Simulation summary

crystal, symmetry, functional, result
monoclinic GaKP₄O₁₂, C2/m, r2SCAN shifted to the HSE06 gap, long-wavelength index of refraction 1.53; ε_∞ 2.33; refractive index at 589 nm 1.53; long-wavelength Δn 0.017; double refraction for 589 nm light 0.017; constringence 82
orthorhombic Au₄Cu₂Ge, Cmmm, DFT-r2SCAN, ε_2^inter(3 eV) 8.9; ε_2^inter(5 eV) 5.8
GaRuO4, P21/c, DFT-r2SCAN, abs(C_Q) for Ru 63.2 MHz; highest nuclear quadrupole resonance frequency of ruthenium 17.4 MHz
triclinic TcFeF₆, P1̄, r2SCAN+U, magnetic ordering (Curie) temperature 79 K; MFA critical temperature T_c 114 K; Weiss constant θ -117 K; magnon band width 20 meV; spin-wave stiffness 248 meV Å²; exchange stiffness 0.94 pJ/m